Within HSE06, tetragonal silver indium sulfide is found to have a calculated energy gap of 1.55 eV. In the lab, AgInS2 (I-42d) shows a band gap of 1.9 eV (chalcopyrite, 298 K, low-temperature form).